We ran GFN1-xTB (tight binding) on In substituting for Mo in NbWMo2S8 (P-6m2) (1 in 8) (remark: doubtful: it relaxed to a cell whose proportions differ from the given one's by over 8%) and found that its average DOS within approximately ±0.4 eV of the Fermi level is 0.389 states/eV per atom.

We ran r2SCAN on the (111) surface of Al (Fm-3m) (13.8 Å film) and found that its specific surface energy is 0.94 J m⁻². In the lab, Al (Fm-3m) shows a mean surface energy of 1.1 J/m² (300 K, approximate).

We ran PBE on IrO4Ti (010) (Cmmm) (6.4 Å thin film) (remark: doubtful: it includes the strain energy of another functional's geometry) and found that its specific surface energy is 0.83 J m⁻².

We ran PBEsol on C2NbTa (R-3m) and found that its average DOS within approximately ±0.2 eV of the Fermi level is 0.337 states/eV per atom and its average Fermi velocity is 7.686 10⁵ m/s.